DFT results

When orthorhombic HfSnO4 in Pmn21 (at 20 GPa) is calculated with SCAN, the volume is 11.2 Å³ per atom.
We ran PBE+D3(BJ) on orthorhombic TaW3S8 in Pmm2 (at 4 GPa) and found that its volume is 16.7 Å³ per atom.
We ran DFT-PBEsol on orthorhombic Ga3Y2Sb5 in Imm2 and found that its volume is 29.5 Å³ per atom.
When orthorhombic ZrTiSi4 in F222 (+0.8% biaxial strain in the (010) plane) is calculated with optB86b-vdW, the volume is 15.6 Å³ per atom.